DFT results

Within TASK, orthorhombic magnesium zinc oxide Mg₂ZnO₃ (100) in No. 36 (4.9 Å film) is found to have an ionisation energy of 5.04 eV. The (001) surface of IrPTe in P21/c (12.1 Å film) was studied in N12-SX, where its ionisation energy equals 4.88 eV. A 2D slab of tetragonal SrHI in No. 129 (2 layers) was studied in r2SCAN+D3(BJ)-ATM, where its ionisation energy equals 6.57 eV. The (100) surface of Al5P2As3 in C2 (17.7 Å film) was studied in HISS+SOC, where its ionisation energy equals 5.54 eV. Within HSE, the (11-20) surface of KMg2Cd2As3 in R-3m (8.8 Å film) is found to have an ionisation energy of 4.80 eV. Within r²SCAN, the (110) surface of BaCa3Se4 in P4/mmm (15.3 Å film) is found to have an ionisation energy of 4.54 eV. hexagonal tin bromide SnBr₂ (0001) in No. 176 (8.8 Å film) was studied in HSE12s, where its ionisation energy equals 6.89 eV. Within HISS+SOC, a sheet of InSb3S6 in P21/m (2 layers) (remark: doubtful: the cells may differ in a second way, such as a distortion that only some of them made, so their differences needn't come from the stated change) is found to have an ionisation energy of 6.01 eV. Within r2SCAN+D3(BJ)-ATM, orthorhombic calcium zirconium oxide Ca₂ZrO₄ (010) in No. 55 (14.7 Å film) is found to have an ionisation energy of 5.10 eV. Within GGA-PBEsol, tetragonal Pb₂Sn₂SSe₃ (110) in No. 99 (11.9 Å film) is found to have an ionisation energy of 4.16 eV. Within r²SCAN, monoclinic strontium iron tantalum oxide Sr₂FeTaO₆ (010) in No. 14 (11.2 Å film) (remark: not the ground state) is found to have an ionisation energy of 5.26 eV. The (001) surface of Cs2PuO2Cl4 in C2/m (17.7 Å film) was studied in HSE, where its ionisation energy equals 7.65 eV. monoclinic calcium aluminum tantalum oxide Ca₂AlTaO₆ (010) in No. 14 (5.4 Å film) was studied in HSE, where its ionisation energy equals 5.99 eV. Within GGA-PBEsol, a neutral lead vacancy defect (VPb) in a sheet of calcium lead bromide CaPb₂Br₆ (27-atom cell) is found to have an ionisation energy of 6.76 eV. Within GGA-PBEsol, monoclinic Pb₃Sn₂Se₂Te₃ (100) in No. 12 (12.7 Å film) is found to have an ionisation energy of 4.28 eV. rhombohedral ordered AlAs₀.₄Sb₀.₆ (11-20) in No. 160 (4.2 Å film) was studied in HISS, where its ionisation energy equals 6.02 eV.